Within AFQMC on cohesion (against r2SCAN), TlAgSe in P4/nmm, no. 129 is found to have an AFQMC correction to the cohesive energy of 0.08 eV atom⁻¹.

Within AFQMC on cohesion (against r2SCAN), Li4CdO3 in R-3m, no. 166 is found to have an AFQMC correction to the cohesive energy of -0.02 eV atom⁻¹.

Si2BON3 in P-62c, no. 190 was studied in AFQMC on cohesion (against r2SCAN), where its AFQMC correction to the cohesive energy equals 0.00 eV atom⁻¹.

Within AFQMC on cohesion (against r2SCAN+rVV10), antifluorite K2O in Fm-3m, no. 225 is found to have an AFQMC correction to the cohesive energy of -0.12 eV atom⁻¹.